Crystal  Symmetry  System  Functional  Result
Sn2Pb3Se2Te3  R3m, rhombohedral  uniaxial [1-100] strain of -0.8%  DFT (LDA)  strain energy 0.331 meV atom⁻¹; longitudinal stress in uniaxial tension (+) or compression (−) -0.508 GPa
indium niobate  Pnc2, orthorhombic  (001) biaxial strain, ε = +1.2%  rMS-RPBEl  strain energy 2.669 meV atom⁻¹; ⟨σ_∥⟩ (tension positive) 3.213 GPa
pyrite-type magnesium peroxide  -  (001) biaxial strain, ε = -3%  PET-OMat-S (machine-learned potential)  strain energy 13.35 meV atom⁻¹; ⟨σ_∥⟩ (tension positive) -7.853 GPa
aluminum niobate  P2/c, monoclinic  (100) biaxial strain, ε = -2%  PET-MAD-S 1.6+D3(BJ) (machine-learned potential)  strain energy 8.142 meV atom⁻¹; ⟨σ_∥⟩ (tension positive) -6.413 GPa
Al2BAs3  Imm2, orthorhombic  +1% (100) biaxial strain, out-of-plane dimension fixed  DFT (r2SCAN)  strain energy 2.884 meV atom⁻¹; ⟨σ_∥⟩ (tension positive) 2.301 GPa
YNbN2  P63/mmc, hexagonal  (0001) biaxial strain, ε = +4.5%  DFT (r2SCAN)  strain energy 74.98 meV atom⁻¹; ⟨σ_∥⟩ (tension positive) 20.57 GPa
2H delafossite copper aluminum oxide  -  (10-10) biaxial strain, ε = +1.6%  DFT (LDA)  strain energy 7.655 meV atom⁻¹; ⟨σ_∥⟩ (tension positive) 7.732 GPa
CoSb2-type iridium pernitride  -  uniaxial [100] strain of -0.75%  DFT (r2SCAN)  strain energy 1.203 meV atom⁻¹; longitudinal stress in uniaxial tension (+) or compression (−) -5.652 GPa
RbGeSbBr6  P312, trigonal  uniaxial [0001] strain of +2%  MS-B86bl  strain energy 0.243 meV atom⁻¹; longitudinal stress in uniaxial tension (+) or compression (−) 0.098 GPa
β-Sn  I41/amd  +0.8% biaxial strain in the (100) plane  MACE-MPA-0 (machine-learned potential)  strain energy 0.706 meV atom⁻¹; ⟨σ_∥⟩ (tension positive) 0.479 GPa
L12 NbIr3  -  (001) biaxial strain, ε = +1.5%  SevenNet-l3i5 (machine-learned potential)  strain energy 7.373 meV atom⁻¹; ⟨σ_∥⟩ (tension positive) 4.995 GPa
In6P4SbAs  Cm  -1.5% biaxial strain in the (010) plane  DFT (r2SCAN)  strain energy 4.693 meV atom⁻¹; ⟨σ_∥⟩ (tension positive) -1.840 GPa